Crystal & Symmetry & System & Theory & Remark & Result \\
\hline
the gas-phase ion-pair formation e⁻ + Si(nBu)Cl2 → SiCl2⁻ + nBu⁺ (rearranged) + e⁻ & - & - & ωB97M-V//ωB97X-D3(BJ) & not checked against measurements & thermochemical onset at 0 K 7.67 eV \\
the reaction CH3CHCH3* → CH3CHCH2* + H* on Si-terminated C54-TiSi2(111) & - & - & optB88-vdW//rev-vdW-DF2 & not checked against measurements & ΔE_rxn (species adsorbed separately) 0.41 eV \\
clean (111) facet of Cu & - & (ethylcyclopentadienyl)(pyrrolyl)ruthenium adsorbed, 0.88 nm² cell & r²SCAN+rVV10 & a lower, reacted state exists; crowded by its periodic images & shortest adsorbate–surface N–Cu distance (N of the adsorbate, Cu of the surface) 2.03 Å; sum of the Bader net atomic charges over the adsorbed molecule 0.00 e \\
low-density amorphous InGaZnO4 (5.24 g/cm³) & - & O atom (bonded to 1 In, 1 Ga and 1 Zn at 1.87 to 2.04 Å), defect-free, quenched sample 3 & HSE06 on r²SCAN geometries & such values missed their lab check; a learned potential made the glass & ¹⁷O quadrupolar coupling constant C_Q 5.47 MHz \\
scission of the Si–O bond in the borosilicate glass model cluster Si(OH)3-OB(OH)2 by aqueous HF2⁻ & - & 3 further explicit waters, etchant at 1 mol/L, associative path & r²SCAN-D4/SMD//B3LYP-D4 & this method missed its lab check; the change with temperature is unreliable & per-bond log10 TST rate (rate in s⁻¹) for 1 M etchant at T = 80 °C 7.2 \\
molybdenite (molybdenum disulphide) & P63/mmc & point defect N_S, 2H polytype, at the measured lattice, charge -1, atom: S with 3 Mo at 2.41 Å and 1 N at 2.74 Å, 2.7 Å from the defect & r²SCAN ΔSCF & such values missed their lab check, which had only other elements & S 2p core-level shift (CLS) referenced to the ideal bulk crystal -0.59 eV; S 2p initial-state CLS vs. defect-free bulk -0.55 eV; final-state relaxation contribution to the S 2p BE shift from the perfect-lattice value -0.04 eV \\
the aqueous oxidation of the Si-H bond of Si(OH)2F-H by H2O2 & - & 3 further explicit waters, etchant at 1 mol/L, multistep oxidation & ωB97M-V/C-PCM//B3LYP-D4 & this method missed its lab check & complexation free energy at 25 °C (reactant complex minus separated reactants) 15.9 kJ mol⁻¹; Gibbs activation energy ΔG‡ of TS1 measured from the separate reactants (2 H transfers with formation of the Si-O bond, 25 °C) 73.3 kJ mol⁻¹; Gibbs energy of the addition intermediate at 25 °C measured from the isolated reactants 56.1 kJ mol⁻¹; Gibbs energy of the second transition state relative to the separated reactants (H-O forms, Si-H breaks, O-O breaks and 2 H transfers, 25 °C) 105.9 kJ/mol; relative free energy of the product complex (PC) at 25 °C, with the sum of the isolated reactants set to zero -436.5 kJ mol⁻¹ \\
Ca-alloyed BaTiO3 perovskite with 3 Ca on the Ba sublattice per 8 formula units & - & one quasi-random cell, stress-free, space group Pmm2, pseudocubic axes a ≤ b ≤ c & DFT-LDA & the same calculation in PBEsol on the r2SCAN+rVV10 structure missed its lab check & optical dielectric constant along the a axis 6.26; electronic dielectric constant ε_∞ along b 6.27; high-frequency relative permittivity parallel to the c axis 5.65 \\
otherwise Cl-terminated Si(001)-(2×1) with rebonded SB steps & - & reaction Br* + H* → HBr(g) (recombinative desorption) at two neighbouring rebonded atoms at a step's foot (Si-Br and Ge-H), 4.73 nm² cell & rev-vdW-DF2//r²SCAN+rVV10 & not checked against measurements & net reaction energy to the desorbed, separated products 2.75 eV; reaction energy ΔE before by-product desorption, products adsorbed 1.94 eV; product desorption energy 0.82 eV \\
an isolated pair of neutral Ti and Au atoms & - & lowest electronic state found, head-on collision, by centre-of-mass energy & scalar-relativistic PBE0 & not checked against measurements & r_min(E = 1 eV) 1.870 Å; r_min(E = 3 eV) 1.774 Å; r_min(E = 10 eV) 1.583 Å; r_min(E = 30 eV) 1.358 Å; r_min(E = 100 eV) 1.094 Å; r_min(E = 300 eV) 0.864 Å \\
clean (0001) facet of Ru & - & reaction [C2F3O2]* + Ru(tmm)(CO)3 → [C2F3O2]Ru(tmm)(CO)2* + CO (Ru(tmm)(CO)3 = tricarbonyl(trimethylenemethane)ruthenium) at a full inhibitor layer of CF3COOH (bound by CF3COOH → C2O2F3* + ½ H2; 6.3 per nm²), less one molecule per cell,, 1.57 nm² cell, gas at 10 Pa & transition-state theory on r²SCAN+rVV10 & not checked against measurements; a higher saddle may lie on the way; an unconfirmed saddle; with estimated vibrations & log10 of the first-order pre-exponential factor for reaction of the adsorbed species in s⁻¹ at 250 °C 12.5; log10 of the forward rate constant from the adsorbed state (s⁻¹) at 250 °C -13.0 \\
gas-phase ion-pair formation e⁻ + IrCp(CO) → Ir(CO)⁺ + Cp⁻ + e⁻ & - & - & r²SCAN-D4//ωB97X-D3(BJ) & not checked against measurements; a ground state's spin is unsure & thermochemical onset at 0 K 10.26 eV \\
amorphous In-Ga-Zn oxide (In:Ga:Zn = 1:1:4) & - & O atom (bonded to 1 In and 2 Zn; 2.59 Å from the defect) at interstitial H (charge -1; as H on metal; nearest metals Zn at 1.7 Å, Zn at 1.7 Å, In at 2.8 Å, Ga at 3.0 Å and Zn at 3.4 Å) & HSE06 on r²SCAN geometries & such values missed their lab check; a learned potential made the glass; usually not the lowest form at this charge & ¹⁷O quadrupolar coupling constant C_Q 4.25 MHz \\
rhodium metal & Fm-3m & in shear on (110) along [001], other stresses relaxed & r2SCAN meta-GGA & run without spin, though a magnetic state lies lower at the highest stress; past the first instability in r2SCAN & strain normal to the shear plane at 14% shear strain 0.8 %; strain normal to the shear plane at 17.5% shear strain 1.2 %; strain normal to the shear plane at 21% shear strain 1.6 %; strain normal to the shear plane at 24.5% shear strain 2.0 %; strain normal to the shear plane at 28% shear strain 2.2 %; strain normal to the shear plane at 29.8% shear strain 2.2 % \\
amorphous SiO2 with 4.1 OH per 100 Å² of surface & - & reaction [C2H3O2]* + Ru(acac)3 → acac* + [C2H3O2]Ru(acac)2 (Ru(acac)3 = tris(acetylacetonato)ruthenium) at a full inhibitor layer of acetic acid (bound by AcOH + OH* → C2H3O2* + H2O; 3.4 per nm²), 1.45 nm² cell, gas at 10 Pa & transition-state theory on optB88-vdW//r²SCAN+rVV10 & not checked against measurements; crowded by its periodic images; from a constrained structure, not a true saddle; one patch of a glass that a learned potential made; the slab has a lower form; with estimated vibrations & log10 of the forward rate constant from the adsorbed state (s⁻¹) at 250 °C -13.2 \\
amorphous HfO2 with 6.7×10¹⁴ OH/cm² & - & reaction O-H* + AlMe2(OiPr) → O-AlMe(OiPr)* + CH4 (first ligand exchange), 1.19 nm² cell & RPBE//r²SCAN+rVV10 & r2SCAN+rVV10 missed its lab check on barriers; one patch of a glass that a learned potential made & activation energy from the adsorbed state 0.99 eV; saddle-point energy relative to the separated reactants 0.49 eV; E_a,rev (from adsorbed products) 1.76 eV \\
a-In–Ga–Zn–O with cation ratio In:Ga:Zn = 1:3:2 & - & O atom (bonded to 2 Ga and 2 Zn; 3.24 Å from the defect) at interstitial H (charge -1; as H on metal; nearest metals Zn at 1.9 Å, In at 1.9 Å, Ga at 2.6 Å, In at 2.8 Å and Zn at 2.8 Å) & r2SCAN meta-GGA & not checked against measurements; a learned potential made the glass; usually not the lowest form at this charge; includes a lasting rearrangement of the glass; without the cell's charged background, about 0.2 eV higher per unit of positive charge; with the core hole its sign may differ & O 1s binding energy shift in the initial-state approximation, relative to the O mean in the pristine film 0.32 eV; initial-state O 1s core-level shift (CLS) from the same atom's binding energy in the pristine structure 0.19 eV \\
gaseous SbH2(SiH3)⁻ & - & doublet, anion of: dihydrido(silyl)antimony & ωB97X-D3(BJ) & the ion is at best metastable & stockholder (Hirshfeld) charge on Sb -0.26 e; Hirshfeld net atomic charge of each hydrogen atom bonded only to the central antimony atom -0.09 e; q_Hirshfeld(SiH3) -0.55 e; unpaired spin population on antimony from Hirshfeld analysis 0.47; Hirshfeld spin population ρ_spin of each single-atom H substituent on the central Sb 0.01; silyl Hirshfeld spin population 0.51 \\
reaction WO2Cl2(g) + 5 SiH3CH3(g) → WSi2(s) + SiCl2(g) + 2 SiO(g) + 15/2 H2(g) + 5 CH3(g) & - & - & r²SCAN+rVV10//rev-vdW-DF2 & this method missed its lab check, putting depositions too far uphill & E_elec(products) − E_elec(reactants) 13.23 eV; thermodynamic driving force as ΔG of reaction at 200 °C, each gas at 1 bar 6.55 eV; thermodynamic driving force as ΔG of reaction at 300 °C, each gas at 1 bar 5.35 eV; thermodynamic driving force as ΔG of reaction at 400 °C, each gas at 1 bar 4.14 eV \\
β-silicon nitride & - & point defect P_N, on the N site with 3 Si neighbours at a mean 1.74 Å, net spin 1 μB at charge +1 and 0 μB at charge 0, in a metastable form at charge +1 & r²SCAN + one-dimensional multiphonon theory with HSE06 coupling & one charge is never the lowest (negative U); one vibration describes it poorly; from an extrapolated curve; such values missed their lab check badly, and real capture can be far faster & σ_p(T = 300 K) for direct multiphonon capture of a hole at a defect of charge 0 1.6e-16 cm² \\
amorphous InZnO_x (In/Zn = 5/1) & - & O atom (bonded to 3 In and 1 Zn; 3.53 Å from the defect) at interstitial H (charge +1; as a hydroxyl; nearest metals Zn at 2.6 Å, In at 2.7 Å, Zn at 2.8 Å, In at 2.9 Å and In at 3.2 Å) & r2SCAN meta-GGA & not checked against measurements; a learned potential made the glass; without the cell's charged background, about 0.2 eV higher per unit of positive charge; with the core hole its sign may differ & O 1s binding energy shift in the initial-state approximation, relative to the O mean in the pristine film -0.16 eV; initial-state O 1s core-level shift (CLS) from the same atom's binding energy in the pristine structure -0.02 eV \\
a-In–Ga–Zn–O with cation ratio In:Ga:Zn = 4:1:1 & - & In atom (bonded to 6 O; 3.87 Å from the defect) at an O vacancy (charge +2; the missing O was bonded to 2 In and 2 Zn; nearest metals In at 2.0 Å, Zn at 2.4 Å, In at 2.7 Å, Zn at 2.8 Å and In at 3.4 Å) & r2SCAN meta-GGA & such values missed their lab check, which had only other elements; a learned potential made the glass; includes a lasting rearrangement of the glass & ¹¹⁵In nuclear quadrupole coupling constant (C_Q) 115 MHz; η (EFG) 0.38 \\
silicon & Fd-3m & ordered substitutional alloy with Sb occupying 1/16 of the Si sites, neutral Si15Sb cell of symmetry F-43m, in tension along [111], other stresses relaxed & RPBE & - & true axial stress σ_t under 15% tensile strain 13.8 GPa; true axial stress σ_t under 17.5% tensile strain 13.9 GPa; true axial stress σ_t under 18.8% tensile strain 13.7 GPa; true axial stress σ_t under 19.4% tensile strain 13.6 GPa; true axial stress σ_t under 19.7% tensile strain 13.4 GPa; true axial stress σ_t under 20% tensile strain 13.3 GPa \\
CsCl-type RuSi & Pm-3m & - & r²SCAN + Boltzmann transport with electron-phonon scattering & this method missed its lab check & resistivity due to electron-phonon scattering at 295 K 4.29 μΩ·cm; EMFP at 295 K (ρλ product / phonon-limited resistivity) 41.0 nm \\
1T-cobalt ditelluride & - & r2SCAN structure & DFT (PBEsol) & without dispersion, so weakly bound layers or chains may lie too far apart & ρ₀λ product along a (constant mean free path approximation) 12.4 ×10⁻¹⁶ Ω m²; (ρ₀λ)_c, constant mean free path 30.8 ×10⁻¹⁶ Ω m²; product of bulk resistivity and electron mean free path ρ_0λ (constant λ, conductivity averaged over directions) 15.5 ×10⁻¹⁶ Ω m² \\
reaction Pt(MeCp)(CH3)* → Pt(MeCp)* + CH3* on Pt(111) & - & - & rev-vdW-DF2 & - & Pt–C distance in the transition state, breaking bond 2.16 Å; TS imaginary mode frequency with a frozen slab (absolute value) 236 1/cm; net Bader charge on the adsorbate in the activated complex 0.14 e; ΔE_ZPE‡ for the forward reaction -0.07 eV \\
bimolecular gas-phase abstraction step CH3 + HfCl4 → CH3Cl + HfCl3 & - & - & ωB97X-D3(BJ) & - & ΔS of reaction at 1 bar and 298 K 18.0 J/(mol K); zero-point energy correction to the reaction enthalpy 17.6 kJ mol⁻¹ \\
gaseous InCl(OH)2⁻ & - & doublet, anion of: chlorodihydroxoindium & ωB97X-D3(BJ) & - & stockholder (Hirshfeld) charge on In 0.28 e; stockholder (Hirshfeld) charge on Cl -0.46 e; Hirshfeld group charge of each hydroxido ligand -0.41 e; unpaired spin population on indium from Hirshfeld analysis 0.72; unpaired spin population on chlorine from Hirshfeld analysis 0.10; Hirshfeld spin per OH ligand 0.08 \\
iridium & Fm-3m & under a constant hydrostatic pressure of 4 GPa, in shear on (111) along [11-2], other stresses relaxed, stress and strain counted from the hydrostatic state & RPBE & not checked against measurements; in r2SCAN an instability sets in before the peak & ideal shear strength (first maximum of the true stress) 18.6 GPa; critical engineering shear strain at the stress peak 15.1 % \\
HF-induced scission of the B–O bond of the anionic complex [BF2(OH)-OH]⁻ in the aqueous phase & - & 3 further explicit waters, etchant at 1 mol/L, dissociative path & ωB97M-V/SMD//B3LYP-D4 & this method missed its lab check & complexation free energy at 25 °C (reactant complex minus separated reactants) 8.4 kJ mol⁻¹; Gibbs free energy of the intermediate (bond cleaved, nothing in its place) relative to the separated reactants at 25 °C 54.0 kJ mol⁻¹; relative free energy of the product complex (PC) at 25 °C, with the sum of the isolated reactants set to zero -12.5 kJ mol⁻¹ \\
lone fluorine adatom on otherwise adsorbate-free β-Mo2N(001) & - & - & rev-vdW-DF2 & - & d_min(adatom–Mo) at the saddle point of the lowest-energy hopping path 2.06 Å; z_TS − z_top(clean) for the lowest-barrier hop 1.40 Å; atoms-in-molecules (AIM) charge at the saddle point of the minimum-barrier hop -0.71 e; magnitude of the adatom's Hirshfeld spin moment at the transition state of the lowest-barrier hop 0.00 μ_B \\
a 5-atom Ni cluster on bare AlN(10-10) & - & lowest form found, unreacted with the surface & DFT (PBEsol) & the same calculation in r2SCAN+rVV10 missed its lab check & E_b/n relative to isolated adatoms (positive = attractive) 0.92 eV; detachment energy of one atom to an isolated adatom 1.28 eV; energy per atom above the bulk-metal reference 1.20 eV; E_b = (E_slab + n E_atom − E_cluster/slab)/n 4.26 eV; binding energy relative to separate adsorbed clusters of 3 and 2 atoms (positive if bound) 1.22 eV \\